We ran PET-OMat-S (machine-learned potential) on a neutral K interstitial in K2SnTeO6 in R3 (40-atom cell, from the pure elements) and found that its E_form is -0.88 eV.

When a neutral Nb-on-Hf antisite in HfNbMo2N4 in P3m1 (32-atom cell, from the pure elements) is calculated with PET-OMat-S (machine-learned potential), the E_form is 1.24 eV.

We ran DFT-PBEsol on a V_Ti⁰ center (3-fold site) in Ti2MoC2Si in P-6m2 (48-atom supercell, elemental reference states) and found that its E_form is 5.45 eV.

We ran DFT-PBEsol on a V_As⁰ center (site 2 of 2) in B5P2As2Sb in R3m (30-atom supercell, elemental reference states) and found that its E_form is 5.58 eV.

When a V_O⁰ center (site 5 of 8) in SrTi2O5 in C2 (48-atom supercell, elemental reference states) is calculated with DFT-PBEsol (remark: doubtful: the cell isn't fully relaxed), the E_form is 5.57 eV.

We ran DFT-r2SCAN on a C_i⁰ center in Ta2NbWCo8 in P3m1 (36-atom supercell, elemental reference states) and found that its E_form is 0.85 eV.

When a neutral Si vacancy (site 4 of 4) in Zr3NbSi4C8 in Pm (32-atom cell, from the pure elements) is calculated with SevenNet-0 (machine-learned potential), the E_form is 4.12 eV.

When a neutral Y vacancy in Ca5Y3S8 in R-3m (32-atom cell, from the pure elements) is calculated with MACE-MPA-0 (machine-learned potential), the E_form is 1.43 eV.

We ran PET-OMat-S (machine-learned potential) on a Rh_In⁰ center (site 3 of 3) in Ca2RhIn8 in P4/mmm (33-atom supercell, elemental reference states) and found that its E_form is 0.71 eV.

When a V_W⁰ center in W3Mo3RuIr in R3 (32-atom supercell, elemental reference states) is calculated with DFT-HSE06 (remark: doubtful: it includes the strain energy of another functional's geometry), the E_form is 2.63 eV.

We ran DFT-HSE06 on a V_Sn⁰ center in Y2AgSn in P4/mmm (32-atom supercell, elemental reference states) (remark: doubtful: it includes the strain energy of another functional's geometry) and found that its E_form is 2.38 eV.

We ran DFT (LDA) on a V_In⁰ center in Nb5In in P4/mmm (24-atom supercell, In-rich conditions) (remark: doubtful: it includes the strain energy of another functional's geometry) and found that its E_form is 3.13 eV.

When a Lu_i⁰ center in Fr3LuF6 in I4/m (30-atom supercell, elemental reference states) is calculated with N12 (remark: doubtful: it includes the strain energy of another functional's geometry), the E_form is 4.52 eV.

When a V_Se⁰ center (site 6 of 6) in a sheet of ordered PtS0.5Se1.5 (36-atom supercell, elemental reference states) is calculated with DFT-HSE06, the E_form is 2.21 eV.

We ran DFT-PBEsol on a Zr_i⁰ center in Zr3N2 in R-3c (30-atom supercell, Zr-rich conditions) and found that its E_form is 6.85 eV.

When a Zr_i⁰ center in ScZrCoGe2 in C2/m (30-atom supercell, elemental reference states) is calculated with DFT-r2SCAN, the E_form is 4.19 eV.

We ran DFT-PBEsol on a neutral He interstitial in Ti2Pd3Ag in P4/mmm (24-atom cell, from the pure elements) and found that its E_form is 3.37 eV.

We ran DFT-r2SCAN on a Li_i⁰ center in Li2CaGe in Fm-3m (64-atom supercell, elemental reference states) and found that its E_form is 2.70 eV.

When a neutral S interstitial in CaSb2S4 in P1 (28-atom cell, from the pure elements) is calculated with DFT-r2SCAN (remark: doubtful: it includes the strain energy of another functional's geometry), the E_form is 0.66 eV.

When a V_Bi⁰ center (site 2 of 2) in Sc5SbBi4 in Immm (30-atom supercell, elemental reference states) is calculated with DFT-HSE06 (remark: doubtful: it includes the strain energy of another functional's geometry), the E_form is 3.05 eV.

When a Ti_Nb⁰ center in Ti2NbAl3 in Cmmm (36-atom supercell, elemental reference states) is calculated with DFT-r2SCAN, the E_form is -0.10 eV.

When a V_Cd⁰ center in Ca5Cu2Cd in I4/mcm (32-atom supercell, elemental reference states) is calculated with DFT-HSE06 (remark: doubtful: it includes the strain energy of another functional's geometry), the E_form is 1.28 eV.

When a V_In⁰ center (site 2 of 3) in CaAg6In6 in C2/m (26-atom supercell, elemental reference states) is calculated with DFT (LDA) (remark: doubtful: it includes the strain energy of another functional's geometry), the E_form is 1.50 eV.

When a V_Cd⁰ center (site 2 of 3) in Cd7HgS2Se6 in P3m1 (32-atom supercell, elemental reference states) is calculated with WC (remark: doubtful: it includes the strain energy of another functional's geometry), the E_form is 3.42 eV.

When a V_Sn⁰ center in ZnSn2 in Fm-3m (24-atom supercell, Sn-rich conditions) is calculated with vdW-DF-cx (remark: doubtful: it includes the strain energy of another functional's geometry), the E_form is 0.96 eV.

We ran MS0 on a neutral Ag-on-Rb antisite in RbLiAg2Br4 in I222 (32-atom cell, from the pure elements) (remark: doubtful: it includes the strain energy of another functional's geometry) and found that its E_form is 4.16 eV.

We ran DFT-HSE06 on a V_Zn⁰ center (site 3 of 3) in Rh3Zn2Al in Cmmm (36-atom supercell, elemental reference states) (remark: doubtful: it includes the strain energy of another functional's geometry) and found that its E_form is 3.26 eV.

We ran PET-MAD-S 1.6 (machine-learned potential) on a C_i⁰ center in ZrPd2 in I4/mmm (27-atom supercell, Zr-rich conditions) and found that its E_form is 1.25 eV.

We ran DFT-HSE06 on an Y_Ga⁰ center in Y3CuGa2Al3 in P31m (27-atom supercell, elemental reference states) (remark: doubtful: it includes the strain energy of another functional's geometry) and found that its E_form is 3.97 eV.

We ran DFT-PBEsol on a V_Si⁰ center (site 5 of 5) in SnSi11 in P31m (36-atom supercell, Si-rich conditions) (remark: doubtful) and found that its E_form is 3.26 eV.

When a Vac_C⁰ center in V2CGe in R3m (28-atom supercell, elemental reference states) is calculated with vdW-DF2 (remark: doubtful: it includes the strain energy of another functional's geometry), the E_form is 1.41 eV.

We ran DFT-HSE06 on a V_Pt⁰ center (site 1 of 3) in Ca2Pt4Zn3Ga in P-4m2 (30-atom supercell, elemental reference states) (remark: doubtful: it includes the strain energy of another functional's geometry) and found that its E_form is 1.63 eV.